{"compound": "(111) 3C-elemental silver surface", "system": "12.0 Å thick film", "method": "r2SCAN", "average DOS within approximately ±0.2 eV of the Fermi level [states/eV per atom]": 0.279}
{"compound": "cobalt disilicide", "system": "(111)-cut slab, roughly 9 Å in thickness, outermost Si sites occupied by Fe", "method": "PBE", "average DOS within approximately ±0.2 eV of the Fermi level [states/eV per atom]": 0.366, "spin polarisation near the Fermi level [%]": -2.42, "maximum local spin moment [Bohr magnetons]": 2.653}
{"compound": "Ni2GeSi", "space_group": "Pmn21", "method": "LDA", "average DOS within approximately ±0.2 eV of the Fermi level [states/eV per atom]": 0.274}
{"compound": "(010) orthorhombic PdNiSi₂ surface", "space_group": "Pmc2₁, #26", "system": "11.9 Å thick film", "method": "PBE", "average DOS within approximately ±0.2 eV of the Fermi level [states/eV per atom]": 0.471}
{"compound": "Cu₃Sn", "system": "(0001)-cut slab, roughly 9 Å in thickness, outermost Sn sites occupied by Ga", "method": "PW91", "remark": "doubtful", "average DOS within approximately ±0.2 eV of the Fermi level [states/eV per atom]": 0.454}
{"compound": "(001) monoclinic Ta₃Ge₄Si₂ surface", "space_group": "C2, #5", "system": "13.4 Å thick film", "method": "MS2", "average DOS within approximately ±0.2 eV of the Fermi level [states/eV per atom]": 0.613}
{"compound": "orthorhombic ruthenium diboride", "method": "LDA", "average DOS within approximately ±0.2 eV of the Fermi level [states/eV per atom]": 0.217}
{"compound": "(111) fcc ruthenium metal surface", "system": "8.7 Å thick film", "method": "PBEsol", "average DOS within approximately ±0.2 eV of the Fermi level [states/eV per atom]": 1.632}
{"compound": "(110) orthorhombic TiMnZnPb surface", "space_group": "Pmm2, #25", "system": "9.4 Å thick film", "method": "PBEsol", "remark": "doubtful", "average DOS within approximately ±0.2 eV of the Fermi level [states/eV per atom]": 0.789, "spin polarisation near the Fermi level [%]": -21.42, "maximum local spin moment [Bohr magnetons]": 3.161}
{"compound": "NiCuSi", "space_group": "F-43m", "system": "(110) surface, 9.5 Å film", "method": "revPBE", "average DOS within approximately ±0.2 eV of the Fermi level [states/eV per atom]": 0.496}
{"compound": "orthorhombic Nb₂AsP", "space_group": "Imm2, #44", "method": "PBEsol", "remark": "doubtful", "average DOS within approximately ±0.2 eV of the Fermi level [states/eV per atom]": 0.172, "average Fermi velocity [10⁵ m/s]": 3.136}
{"compound": "(100) orthorhombic TaVP₂ surface", "space_group": "Imm2, #44", "system": "4.8 Å thick film", "method": "PBEsol", "average DOS within approximately ±0.2 eV of the Fermi level [states/eV per atom]": 1.099}